ferroelectric LiTaO3 [R3c] was studied in r²SCAN, where its number of electrons in occupied 5d states per Ta atom equals 2.3, its band center ε_5d − E_VBM of occupied Ta states equals -3.41 eV, its number of electrons in occupied 2p states per O atom equals 5.0 and its band center ε_2p − E_VBM of occupied O states equals -1.96 eV.
triclinic NiV2Te2O10 [P-1] was studied in HSE06, where its calculated band gap Eg equals 3.0 eV.
Within r²SCAN, VMoAs2 [Pmc21] is found to have a V–As nearest-neighbor distance of 2.46 angstrom and a Mo–As nearest-neighbor distance of 2.50 angstrom.
Within r²SCAN, BiU3N4 [P4/mmm] is found to have a ΔHf of -1.5 eV atom⁻¹.
Within r²SCAN, tetragonal TiCuGaSi [P4/nmm] is found to have a ΔHf of -0.4 eV atom⁻¹.
orthorhombic (H3O)HSO4 [P212121] was studied in r2SCAN+rVV10 shifted to the HSE06 gap, where its refractive index at 589 nm for light polarized along a equals 1.56, its nb(589 nm) equals 1.53 and its refractive index at 589 nm for light polarized along c equals 1.58.
Within r²SCAN, tetragonal BaNiRhSb2 [I-4m2] is found to have a ΔHf of -0.6 eV atom⁻¹.
Within r2SCAN+U shifted to the HSE06 gap, monoclinic CrP3O9 [P21/c] is found to have a refractive index at 589 nm at 47° to the c axis of 1.55, a nb(589 nm) of 1.55 and a refractive index at 589 nm in a direction 31° from the a axis of 1.57.
monoclinic Cs3CrCl7 [P21/c] was studied in HSE06, where its calculated lowest direct bandgap equals 0.84 eV.
Within r²SCAN, orthorhombic Pd2PtAg5 [Pbam] is found to have a N(EF) of 0.33 per eV per atom.
Within HSE06, tetragonal BiCrWO6 [P42nm] is found to have a calculated band gap Eg of 2.9 eV.
Within r²SCAN, trigonal IrGe4 [P3121] is found to have an average net Bader charge per Ir atom of -0.96 e and an average net Bader charge per Ge atom of 0.24 e.